Computed values

SevenNet-l3i5 (machine-learned potential) gives Au3VS3Te (R3m) (remark: without LO-TO splitting) a highest-frequency Γ mode without LO–TO splitting of 389 cm-1.
MACE-MPA-0 (machine-learned potential) gives Ca4Ni4Cd (C2/m) (remark: without LO-TO splitting) a highest-frequency Γ mode without LO–TO splitting of 210 cm-1.